Computed values

Crystal	Symmetry	Case	Method	Remark	Work function [eV]
ZrTa₈Nb₂	-	(001)-cut slab, thickness t ≈ 7 Å (ordered-cell indices), Hf substitution at the outermost Ta sites	HISS	-	3.62
(100) CeRh₂Sn₂ surface	P4/nmm	film 4.4 angstroms in thickness	PBEsol	-	3.88
(101) Ruddlesden-Popper Sr₃Fe₂O₆ surface	-	film 11.2 angstroms in thickness	r2SCAN	not the ground state	3.16
(101̄0) Ca₃Pd₂In₃Ge surface	P6̄2m	film 19.7 angstroms in thickness	r2SCAN+D3(BJ)-ATM	-	3.03
(100) In₄GaTe₄Se surface	Imm2	film 4.3 angstroms in thickness	HSE06	-	4.87
(101̄0) Ba₂LaAg₆ surface	P6/mmm	film 7.2 angstroms in thickness	AM05	-	2.19
(110) BaSrIn surface	F4̄3m	film 11.5 angstroms in thickness	HSE06	-	2.70
(110) IrCoGe₂ surface	Fm3̄m	film 4.2 angstroms in thickness	r2SCAN	-	4.73
(001) VOF surface	P4₁2₁2	film 7.6 angstroms in thickness	WC	-	3.73
(0001) In₂Se surface	P3̄m1	film 11.1 angstroms in thickness	r2SCAN	-	3.61
(001) Pd₃Cu₂ surface	P4/mmm	film 9.0 angstroms in thickness	HSE06	-	5.09
(100) LaPdNiGe₂ surface	P4/nmm	film 8.4 angstroms in thickness	HSE06	-	3.92
(101̄0) La₃CSb surface	P6₃/mmc	film 6.0 angstroms in thickness	r2SCAN+SOC	-	2.87
Sc4Ga2O	-	(100) film, about 8 Å thick (on the ordered crystal's own axes), with Y for the outermost Sc	HISS	-	3.16
ScVSb	-	(001)-cut slab, approximately 13 Å thick, indexed in the unit cell of the ordered structure	PBEsol	-	3.83
CaRuCuSi₂	-	(100)-cut slab, roughly 8 angstroms thick	BLYP	-	3.25
Sc3Pt2	-	(10-10) film, about 12 Å thick, with Pd for the outermost Pt	HSE06	-	3.74
(010) YAsSe surface	Pnma	film 5.8 angstroms in thickness	mTASK	-	4.45
(101) Ba₉In₄ surface	I4/m	film 10.8 angstroms in thickness	LDA	-	0.68
(110) NbCu₂Zn₃ surface	P4/mmm	film 8.0 angstroms in thickness	PBEsol	-	4.43
(112̄0) Hf₂NiCu₃Al₂ surface	P3m1	film 4.1 angstroms in thickness	HSE06	-	4.18
(010) Nb₅Ru₆Pd surface	Immm	film 10.1 angstroms in thickness	r2SCAN	-	4.06
(101̄0) Sc₄IrCu₂Zn surface	R3̄m	film 6.6 angstroms in thickness	PBEsol	-	3.46
Zr3N2	R3m	(11-20) surface, 6.4 Å film	LDA	-	3.48
(010) Sc₆AsS₅ surface	C2/m	film 11.0 angstroms in thickness	r2SCAN	-	2.83
(100) TaNi₇As₂ surface	I4/mmm	film 7.3 angstroms in thickness	r2SCAN	-	4.58
CaRhPtGa2	P4/nmm	(100) surface, 8.5 Å film	PBEsol	-	4.12
BaPdGe3	-	(100) film, about 9 Å thick, with Pt for the outermost Pd	PBEsol	-	3.84
(110) ScNbCo₂ surface	P4/mmm	film 4.3 angstroms in thickness	LDA	-	3.54
(110) Co₂Ni₂GeSi₃ surface	Fmm2	film 11.0 angstroms in thickness	PBEsol	-	4.92
(112̄0) WMoGe₂ surface	P6̄m2	film 6.3 angstroms in thickness	optB88-vdW	-	4.37
(110) Ta₂VFe surface	Fm3̄m	film 8.7 angstroms in thickness	HSE06	-	4.70